{"compound": "a-InGaZnO (In:Ga:Zn = 2:3:1)", "system": "In atom (bonded to 5 O; 3.19 Å from the defect) at an O vacancy (charge +2; the missing O was bonded to 2 In, 1 Ga and 1 Zn; nearest metals In at 2.1 Å, Ga at 2.2 Å, In at 2.3 Å, Zn at 2.6 Å and In at 3.2 Å)", "method": "r²SCAN", "remark": "such values missed their lab check, which had only other elements; a learned potential made the glass", "C_Q(¹¹⁵In) [MHz]": 243, "quadrupolar asymmetry parameter ηQ": 0.44}
{"compound": "amorphous In-Ga-Zn oxide (In:Ga:Zn = 1:4:1)", "system": "In atom (bonded to 6 O; to 5 O without the defect; 2.82 Å from the defect) at interstitial H (charge -1; as a hydroxyl; nearest metals Ga at 2.4 Å, Zn at 2.4 Å, Ga at 2.5 Å, Ga at 2.5 Å and In at 2.8 Å)", "method": "LAK on r²SCAN geometries", "remark": "such values missed their lab check, which had only other elements; a learned potential made the glass; metals trap two of the electrons, and in HSE06 such forms are almost never as stable as charge +1", "C_Q(¹¹⁵In) [MHz]": -132}
{"compound": "a-InGaZnO (In:Ga:Zn = 4:1:1)", "system": "In atom (bonded to 5 O; 3.23 Å from the defect) at an O vacancy with one H 2.9 Å away (charge -1; as H on metal; the missing O was bonded to 3 In and 1 Zn; the metals nearest to the vacant site are In at 1.9 Å, In at 2.1 Å, Zn at 2.2 Å, In at 2.2 Å and In at 3.6 Å)", "method": "LAK on r²SCAN geometries", "remark": "such values missed their lab check, which had only other elements; a learned potential made the glass; it may ionize in a larger cell; metals trap two of the electrons, and in HSE06 such forms are almost never as stable as charge +1; the sign means little, as η is near 1", "C_Q(¹¹⁵In) [MHz]": 271}
{"compound": "amorphous In-Ga mixed oxide with a molar In-to-Ga ratio of 3:1", "system": "In atom (bonded to 6 O at 2.09 to 2.33 Å), pristine structure from quench run 7", "method": "HSE06 on r²SCAN geometries", "remark": "such values missed their lab check, which had only other elements; a learned potential made the glass; the sign means little, as η is near 1", "C_Q(¹¹⁵In) [MHz]": 195}
{"compound": "a-InGaZnO (In:Ga:Zn = 3:1:1)", "system": "In atom (bonded to 6 O; 3.52 Å from the defect) at an O vacancy holding one H (charge -1; as H on metal; the missing O was bonded to 2 In and 2 Zn; nearest metals Zn at 1.7 Å, In at 2.2 Å, Zn at 2.3 Å, In at 2.6 Å and Zn at 3.7 Å)", "method": "r²SCAN", "remark": "such values missed their lab check, which had only other elements; a learned potential made the glass; it may ionize in a larger cell; metals trap two of the electrons, and in HSE06 such forms are almost never as stable as charge +1; the sign means little, as η is near 1", "C_Q(¹¹⁵In) [MHz]": 178, "quadrupolar asymmetry parameter ηQ": 0.95}
{"compound": "amorphous In-Zn mixed oxide with a molar In-to-Zn ratio of 2:1", "system": "In atom (with a share of the trapped electrons; neighbours O at 2.02, 2.06, 2.13 and 2.14 Å; nearest metal In at 3.05 Å; 3.73 Å from the defect) at an O vacancy (charge 0; the missing O was bonded to 3 In and 1 Zn; nearest metals In at 1.6 Å, Zn at 1.8 Å, In at 2.0 Å, In at 2.9 Å and In at 3.7 Å)", "method": "LAK on r²SCAN geometries", "remark": "such values missed their lab check, which had only other elements; a learned potential made the glass; includes a lasting rearrangement of the glass", "C_Q(¹¹⁵In) [MHz]": -285, "quadrupolar asymmetry parameter ηQ": 0.79}
{"compound": "amorphous In-Zn mixed oxide with a molar In-to-Zn ratio of 1:2", "system": "In atom (bonded to 6 O; 3.85 Å from the defect) at an O vacancy with two H 4.3 Å away (charge 0; as two H on metals; the missing O was bonded to 4 In; the metals nearest to the vacant site are In at 2.2 Å, In at 2.7 Å, In at 2.7 Å, In at 2.9 Å and Zn at 3.0 Å)", "method": "r²SCAN", "remark": "such values missed their lab check, which had only other elements; a learned potential made the glass; includes a lasting rearrangement of the glass", "C_Q(¹¹⁵In) [MHz]": 202, "quadrupolar asymmetry parameter ηQ": 0.19}
{"compound": "amorphous In-Ga mixed oxide with a molar In-to-Ga ratio of 2:1", "system": "In atom (bonded to 6 O at 2.06 to 2.37 Å) (the lower in coupling of 2 such), pristine structure from quench run 4", "method": "HSE06 on r²SCAN geometries", "remark": "such values missed their lab check, which had only other elements; a learned potential made the glass", "C_Q(¹¹⁵In) [MHz]": -194}